First-principles data

We ran LDA on Al3PdRh2Zr3 [P-62m] and found that its mean density of states in a window of roughly ±0.2 eV centred on E_F is 0.514 states/eV per atom.
When AlMo [P4/nmm] is calculated with LDA, the mean density of states in a window of roughly ±0.2 eV centred on E_F is 0.501 states/eV per atom and the mean Fermi velocity ⟨v_F⟩ is 4.488 10⁵ m/s.
When Ta2Co [I4/mcm] is calculated with MS-PBEl, the mean density of states in a window of roughly ±0.2 eV centred on E_F is 0.858 states/eV per atom.
We ran r2SCAN on ZrCaP2 [R-3m] and found that its mean density of states in a window of roughly ±0.2 eV centred on E_F is 0.113 states/eV per atom, its Voigt–Reuss–Hill shear modulus is 59.17 GPa, its aggregate Young's modulus Y (VRH) is 144.4 GPa, its elastic constant C11 is 163.8 GPa, its elastic constant C12 is 42.00 GPa and its elastic constant C13 is 53.04 GPa.
When Ga2Ni2YC [P4/mmm] is calculated with SCAN+rVV10, the mean density of states in a window of roughly ±0.2 eV centred on E_F is 0.396 states/eV per atom.
We ran OFR2 on Mg3Cu2In [P4/mmm] (on the lattice of Mg3Pd2In) and found that its mean density of states in a window of roughly ±0.2 eV centred on E_F is 0.311 states/eV per atom.
When Be2Si [Fm-3m] is calculated with r2SCAN+D3(BJ), the mean density of states in a window of roughly ±0.2 eV centred on E_F is 0.127 states/eV per atom.
We ran r2SCAN on IrMoTa2 [Fm-3m] (in the Ta2NbIr lattice) and found that its mean density of states in a window of roughly ±0.2 eV centred on E_F is 0.694 states/eV per atom and its mean Fermi velocity ⟨v_F⟩ is 4.201 10⁵ m/s.
When AlV [Cmmm] is calculated with WC, the mean density of states in a window of roughly ±0.2 eV centred on E_F is 0.608 states/eV per atom and the mean Fermi velocity ⟨v_F⟩ is 3.649 10⁵ m/s.
When damiaoite (In2Pt) (ε_[110] = +2.25%, uniaxial) is calculated with r2SCAN, the mean density of states in a window of roughly ±0.2 eV centred on E_F is 0.365 states/eV per atom, the mean Fermi velocity ⟨v_F⟩ is 11.76 10⁵ m/s, the E(ε) − E(0) is 3.423 meV/atom and the σ (uniaxial, tension positive) is 2.167 GPa.
We ran SG4 on Ir2TaTi [Pm] (in the ZrTaIr2 lattice) and found that its mean density of states in a window of roughly ±0.2 eV centred on E_F is 0.735 states/eV per atom and its mean Fermi velocity ⟨v_F⟩ is 3.143 10⁵ m/s.
When AlB2-type magnesium diboride (sheared by +3% between the [1-100] and [11-20] axes) is calculated with PBEsol, the mean density of states in a window of roughly ±0.2 eV centred on E_F is 0.232 states/eV per atom, the mean Fermi velocity ⟨v_F⟩ is 8.449 10⁵ m/s, the E(ε) − E(0) is 4.826 meV/atom and the shear stress component is 5.419 GPa.
When Al4NP2Bi [P-4m2] (in the Al4NP2Sb lattice) is calculated with LAK, the mean density of states in a window of roughly ±0.2 eV centred on E_F is 0.066 states/eV per atom.
When LaCuIrP2 [I-4m2] is calculated with PBEsol, the mean density of states in a window of roughly ±0.2 eV centred on E_F is 0.386 states/eV per atom, the Voigt–Reuss–Hill shear modulus is 63.65 GPa, the aggregate Young's modulus Y (VRH) is 164.1 GPa, the elastic constant C11 is 227.1 GPa, the elastic constant C12 is 80.82 GPa and the elastic constant C13 is 99.98 GPa.
When AlWNb [Cmcm] is calculated with r2SCAN+SOC, the mean density of states in a window of roughly ±0.2 eV centred on E_F is 0.357 states/eV per atom.
We ran PBEsol on IrTiSi2 [Pmn2_1] and found that its mean density of states in a window of roughly ±0.2 eV centred on E_F is 0.522 states/eV per atom.
We ran LDA on CrVB2 [Amm2] (10 GPa) and found that its mean density of states in a window of roughly ±0.2 eV centred on E_F is 0.538 states/eV per atom and its mean Fermi velocity ⟨v_F⟩ is 3.584 10⁵ m/s.
When Al2CuTi [P4/mmm] (in the ScCuAl2 lattice) is calculated with OFR2, the mean density of states in a window of roughly ±0.2 eV centred on E_F is 0.533 states/eV per atom and the mean Fermi velocity ⟨v_F⟩ is 4.239 10⁵ m/s.
When ScPt2 [I4/mmm] is calculated with HISS, the mean density of states in a window of roughly ±0.2 eV centred on E_F is 0.471 states/eV per atom and the mean Fermi velocity ⟨v_F⟩ is 4.856 10⁵ m/s.
When Pd2AuSbSn [P3m1] is calculated with r2SCAN-L, the mean density of states in a window of roughly ±0.2 eV centred on E_F is 0.403 states/eV per atom.
When CuAgCa [P4/nmm] (in the CaMgCu lattice) is calculated with TM, the mean density of states in a window of roughly ±0.2 eV centred on E_F is 0.484 states/eV per atom.
We ran PBEsol on eta-Sn4Au [Ccce] (ε_[001] = +1.6%, uniaxial) and found that its mean density of states in a window of roughly ±0.2 eV centred on E_F is 0.451 states/eV per atom, its E(ε) − E(0) is 1.133 meV/atom and its σ (uniaxial, tension positive) is 0.962 GPa.
We ran BEEF-vdW on antiperovskite AgMn3N [Pm-3m] (remark: not the ground state) and found that its mean density of states in a window of roughly ±0.2 eV centred on E_F is 0.414 states/eV per atom, its spin polarization around the Fermi energy is -8.96 % and its highest spin moment of any atom is 3.357 μB. Experimentally, it has an ordered moment of 3.1 μB (for Mn).
We ran SG4 on GaAu2Ti3 [P4/mmm] (in the Ti3Pt2Ga lattice) and found that its mean density of states in a window of roughly ±0.2 eV centred on E_F is 0.987 states/eV per atom.